{"formula": "monoclinic MgVO5P", "sg": "C2/c", "xc": "DFT (r2SCAN)", "maximum atomic magnetic moment μ_max [Bohr magnetons]": 1.52, "net magnetization [T]": 0.00, "FM stabilisation energy against the most favourable competing order [meV per magnetic atom]": -2}
{"formula": "CsCuF3", "sg": "C2/c", "case": "bands: r2scan", "xc": "DFT (r2SCAN)", "frontier d-band width W [eV]": 0.18, "maximum hopping amplitude t_max of the frontier d bands [eV]": 0.016, "energy spread of the frontier d-orbital levels [eV]": 0.00}
{"formula": "tetragonal UAsTe", "sg": "I4/mmm", "xc": "DFT (r2SCAN)", "density [g/cm³]": 9.36, "signed distance to the hull of all other phases (positive above) [meV/atom]": -48, "cohesion energy [eV/atom]": 4.55, "electronic DOS g(E_F) [per eV per atom]": 0.69, "observed": "density 9.836 g/cm³ (UGeTe type, X-ray diffraction)"}
{"formula": "tetragonal PtNiMn2Sb2", "sg": "P-4m2", "case": "double counting: fixed, kelvin: 600", "xc": "PBEsol+DMFT at 600 K with a fixed double counting, paramagnetic", "DMFT spectral gap in the paramagnetic state [eV]": 0.0, "largest long-lived local moment of the paramagnet along a single axis from dynamical mean-field theory [Bohr magnetons]": 3.9, "highest DMFT-calculated instantaneous local moment along the quantization axis [Bohr magnetons]": 3.96}